Q: What does r2SCAN+rVV10 give for triisobutylaluminium adsorbed on a full inhibitor layer of aniline (bound by aniline → C6H6N* + ½ H2; 2.7 per nm²) on clean tungsten (110) surface (surface cell area 1.48 nm²)?
A: The shortest distance from the molecule's Al to an inhibitor's N is 2.07 Å, the height of the precursor's Al above the undisturbed layer's top heavy atom is -0.4 Å and the net Bader charge of the adsorbed molecule is 0.02 e.